First-principles data

Calculations on Ba₂Pd₃Ag₁₄(01-11) (R-3m) with DFT-r2SCAN yield a surface energy σ of 0.93 J m⁻².

With DFT-HSE06, we obtain for Mg₂Sn₃Se₈ (P2₁3) a calculated direct band gap of 1.54 eV.